Calculated properties

* ZrTe2 in P-3m1, -1% biaxial strain in the (0001) plane: LDA+SOC electronic DOS in a window of about ±0.2 eV centered on the Fermi energy 0.378 states/eV per atom, mean magnitude of the group velocity on the Fermi surface 5.150 10⁵ m/s
* AgSi2 in No. 140: PBEsol electronic DOS in a window of about ±0.2 eV centered on the Fermi energy 0.418 states/eV per atom
* RuNiGe2 in No. 123: MS2 electronic DOS in a window of about ±0.2 eV centered on the Fermi energy 0.502 states/eV per atom
* Ni6GaSn in No. 187, +3.6% biaxial strain parallel to (0001), zero out-of-plane strain: PBE (remark: doubtful) electronic DOS in a window of about ±0.2 eV centered on the Fermi energy 0.857 states/eV per atom
* RuAl4 in No. 12, external pressure of 10 GPa: PBE electronic DOS in a window of about ±0.2 eV centered on the Fermi energy 0.298 states/eV per atom
* Pt in Fm-3m: LDA electronic DOS in a window of about ±0.2 eV centered on the Fermi energy 1.719 states/eV per atom, mean magnitude of the group velocity on the Fermi surface 4.478 10⁵ m/s, isotropic shear modulus μ (Hill approximation) 71.20 GPa, Young's modulus E in the Hill approximation 198.1 GPa, elastic stiffness coefficient c11 374.4 GPa, elastic stiffness coefficient c12 266.4 GPa; vs expt.: shear modulus 63.12 GPa (298 K, quasi-isotropic), Young's modulus 165 GPa (298 K), C11 346.7 GPa (single crystal, 300 K), C12 250.7 GPa (fcc, 298 K)
* W3Pt in Cmmm, at 4.5 GPa: r²SCAN+rVV10 electronic DOS in a window of about ±0.2 eV centered on the Fermi energy 0.490 states/eV per atom, mean magnitude of the group velocity on the Fermi surface 6.025 10⁵ m/s
* Pb2CdSeTe2 in No. 107, (001) plane strained biaxially by +2%: r2SCAN (remark: doubtful) electronic DOS in a window of about ±0.2 eV centered on the Fermi energy 0.031 states/eV per atom
* HgSbO2 in R-3m: PBEsol (remark: doubtful: it relaxed to a cell whose proportions differ from the given one's by over 8%) electronic DOS in a window of about ±0.2 eV centered on the Fermi energy 0.525 states/eV per atom, mean magnitude of the group velocity on the Fermi surface 2.862 10⁵ m/s, isotropic shear modulus μ (Hill approximation) 8.38 GPa, Young's modulus E in the Hill approximation 23.12 GPa, elastic stiffness coefficient c11 98.67 GPa, elastic stiffness coefficient c12 57.00 GPa
* δ-titanium dihydride in No. 225: PBE (remark: doubtful: the average over energy may be far from the value at the Fermi level itself, and can even change the other way) electronic DOS in a window of about ±0.2 eV centered on the Fermi energy 0.582 states/eV per atom
* ZrTiSi4 in Amm2, +3% biaxial strain in the (001) plane: PW91 electronic DOS in a window of about ±0.2 eV centered on the Fermi energy 0.283 states/eV per atom
* HfWNbC3 in No. 156: PBE electronic DOS in a window of about ±0.2 eV centered on the Fermi energy 0.357 states/eV per atom, isotropically averaged Drude plasma energy 4.626 eV, basal-plane Drude plasma energy ħω_p 4.535 eV, ħω_p,c 4.805 eV, mean ρ_0 × λ over crystal directions 13.10 10⁻¹⁶ Ω m², product of resistivity and electron mean free path in the ab plane 13.29 10⁻¹⁶ Ω m²
* CoCuAl2 in No. 67, +3% biaxial strain parallel to (001), zero out-of-plane strain: RPBE electronic DOS in a window of about ±0.2 eV centered on the Fermi energy 0.138 states/eV per atom
* Ga2Al2N3As in Pm, -1% uniaxial strain along [100]: PBEsol electronic DOS in a window of about ±0.2 eV centered on the Fermi energy 0.047 states/eV per atom, E(ε) − E(0) 0.914 meV per atom, uniaxial stress (tension positive) -2.216 GPa
* Ba2FeNbO6 in P4/mmm: r2SCAN (remark: not the ground state) electronic DOS in a window of about ±0.2 eV centered on the Fermi energy 0.136 states/eV per atom, spin polarization near the Fermi level -48.79 %, highest spin magnetic moment among all atomic sites 3.996 μB
* AuPb4 in No. 68, strained +3.6% in shear between [100] and [001]: r2SCAN electronic DOS in a window of about ±0.2 eV centered on the Fermi energy 0.472 states/eV per atom
* AuGaSe2 in No. 156: r2SCAN electronic DOS in a window of about ±0.2 eV centered on the Fermi energy 0.211 states/eV per atom, mean magnitude of the group velocity on the Fermi surface 3.760 10⁵ m/s
* MoPtNiAl3 in Amm2, on the lattice of CoPtNiAl3: PBEsol electronic DOS in a window of about ±0.2 eV centered on the Fermi energy 0.550 states/eV per atom
* Sn2CGe in No. 25: PBE electronic DOS in a window of about ±0.2 eV centered on the Fermi energy 0.425 states/eV per atom, mean magnitude of the group velocity on the Fermi surface 6.265 10⁵ m/s
* TiCrC2 in No. 166, -1.2% uniaxial strain parallel to [0001]: PBEsol electronic DOS in a window of about ±0.2 eV centered on the Fermi energy 0.499 states/eV per atom, mean magnitude of the group velocity on the Fermi surface 2.864 10⁵ m/s, E(ε) − E(0) 2.024 meV per atom, uniaxial stress (tension positive) -5.935 GPa
* TaWSe4 in No. 187, (0001) plane strained biaxially by +3%: rev-vdW-DF2 electronic DOS in a window of about ±0.2 eV centered on the Fermi energy 0.446 states/eV per atom, E(ε) − E(0) 23.59 meV per atom, average in-plane stress (σ_xx + σ_yy)/2 (tensile > 0) 5.762 GPa
* Co2InNi in No. 65, in the Co2PdNi lattice: revTPSS electronic DOS in a window of about ±0.2 eV centered on the Fermi energy 1.168 states/eV per atom, mean magnitude of the group velocity on the Fermi surface 2.359 10⁵ m/s, spin polarization near the Fermi level -70.22 %, highest spin magnetic moment among all atomic sites 1.271 μB
* TiTaC2 in P4/mmm, +2% uniaxial strain along [100]: PBEsol electronic DOS in a window of about ±0.2 eV centered on the Fermi energy 0.299 states/eV per atom, mean magnitude of the group velocity on the Fermi surface 6.823 10⁵ m/s, E(ε) − E(0) 6.450 meV per atom, uniaxial stress (tension positive) 9.704 GPa
* TaWMo2P4 in Pmm2, +0.8% biaxial strain in the (001) plane: RPBE electronic DOS in a window of about ±0.2 eV centered on the Fermi energy 0.392 states/eV per atom, E(ε) − E(0) 2.572 meV per atom, average in-plane stress (σ_xx + σ_yy)/2 (tensile > 0) 3.324 GPa
* SnPtSe4 in P-3m1: LDA+SOC electronic DOS in a window of about ±0.2 eV centered on the Fermi energy 0.220 states/eV per atom
* TiSeTe, sheet, on the lattice of MoSeTe: PBE electronic DOS in a window of about ±0.2 eV centered on the Fermi energy 0.767 states/eV per atom
* GaAlNAs in No. 25, +1.5% uniaxial deformation along [100], cell otherwise fixed: LDA (remark: doubtful) electronic DOS in a window of about ±0.2 eV centered on the Fermi energy 0.156 states/eV per atom
* ZrHfS4 in No. 166, in the ZrTiS4 lattice: r2SCAN electronic DOS in a window of about ±0.2 eV centered on the Fermi energy 0.104 states/eV per atom
* Rb2PdAgF6 in No. 139, -3% uniaxial deformation along [001], cell otherwise fixed: r2SCAN electronic DOS in a window of about ±0.2 eV centered on the Fermi energy 0.327 states/eV per atom, E(ε) − E(0) 3.351 meV per atom, uniaxial stress (tension positive) -2.353 GPa
* SnGe6C in No. 156, +3% uniaxial strain parallel to [0001]: GFN1-xTB (tight binding) electronic DOS in a window of about ±0.2 eV centered on the Fermi energy 0.157 states/eV per atom, E(ε) − E(0) 6.060 meV per atom, uniaxial stress (tension positive) 3.044 GPa
* TaNb2Se6 in No. 12, +3% biaxial strain parallel to (001), zero out-of-plane strain: PBE+D3(BJ) electronic DOS in a window of about ±0.2 eV centered on the Fermi energy 0.521 states/eV per atom, E(ε) − E(0) 18.37 meV per atom, average in-plane stress (σ_xx + σ_yy)/2 (tensile > 0) 4.505 GPa
* TaWMoSi6 in Cm, +1.5% shear strain between [100] and [010]: LDA electronic DOS in a window of about ±0.2 eV centered on the Fermi energy 0.244 states/eV per atom, E(ε) − E(0) 2.024 meV per atom, shearing stress (τ) 3.210 GPa